First-principles data

crystal & system & theory & remark & result \\
\hline
CH3OH* → CH3* + OH* on CO-precovered Mo(110) (12.5 CO/nm²) & cell cross-section 1.12 nm^2 & RPBE//rev-vdW-DF2 & - & transition-state energy relative to the separately adsorbed products 1.41 eV; transition-state energy relative to the gas-phase reactant 2.53 eV; transition-state destabilisation relative to the clean surface, both energies referenced to the gas (positive = less stable) 1.55 eV \\
Mg-Ge co-doped wurtzite GaN with 8.33% Mg and 8.33% Ge on the cation sites & zero pressure, single Ga40Mg4Ge4N48 SQS realization, uniform (no nucleation or domain walls) switching through the layered hexagonal structure & r2SCAN+rVV10 & - & transition-state cell volume normalised by the number of cation sites 22.12 Å³; (c/a)_TS 1.395; calculated electronic band gap (at the transition state) 1.6 eV \\
4H-silicon carbide & magnesium–carbon complex (Mg_{Si}–C_{Si}), 4H polytype, charge -1, spin 1/2, on the quasi-cubic site of Si and the quasi-cubic site of Si, about C1 symmetry, nucleus: Si with 4 C at 1.87 to 1.92 Å, 4.29 Å from the atom with the most spin & PBEsol on HSE06 geometries & the isotropic part lacks core polarization & ²⁹Si isotropic hf coupling (Axx + Ayy + Azz)/3 -3.47 MHz; A_dip(²⁹Si) (A∥ = A_iso + 2A_dip) -3.49 MHz \\
Al(Me-amd)(C2H5) adsorbed on Al/Cu-terminated θ-CuAl2(101) & Me-amd: N,N'-dimethylacetamidinate & rev-vdW-DF2 & - & longest C-N bond length in the adsorbate 1.48 Å \\